DFT results

Compound	Symmetry	Case	Functional	Remark	Result
Cu3Al	Pmmn	(001) surface, 9.1 Å film	DFT-PBE	-	near-Fermi-level density of states (DOS, window half-width ≈ 0.2 eV) 0.334 states/eV per atom
1T'-molybdenum ditelluride	-	2D form, 1L	DFT-PBE	doubtful	near-Fermi-level density of states (DOS, window half-width ≈ 0.2 eV) 0.250 states/eV per atom
CuNiCo	I4mm	(100) face, 4.9 Å thin film	DFT-PBE	-	near-Fermi-level density of states (DOS, window half-width ≈ 0.2 eV) 1.274 states/eV per atom; near-EF spin polarization -70.76 %; largest atomic spin magnetic moment 1.891 μ_B
NiSi₂ (nickel disilicide)	Fm3̄m	(111) face, 9.3 Å thin film	DFT-PBEsol	-	near-Fermi-level density of states (DOS, window half-width ≈ 0.2 eV) 0.335 states/eV per atom
CuAuInSb	P3m1	(112̄0) face, 4.3 Å thin film	DFT-PBE	-	near-Fermi-level density of states (DOS, window half-width ≈ 0.2 eV) 0.682 states/eV per atom
CdTi	P4/nmm	(100) face, 4.3 Å thin film	DFT (r2SCAN)	-	near-Fermi-level density of states (DOS, window half-width ≈ 0.2 eV) 1.174 states/eV per atom
vanadium dioxide(R)	-	(100) face, 11.5 Å thin film	DFT-PBE	-	near-Fermi-level density of states (DOS, window half-width ≈ 0.2 eV) 0.458 states/eV per atom; near-EF spin polarization 96.42 %; largest atomic spin magnetic moment 1.301 μ_B
TiSe (titanium monoselenide)	Pnma	-	DFT (LDA)	-	near-Fermi-level density of states (DOS, window half-width ≈ 0.2 eV) 0.572 states/eV per atom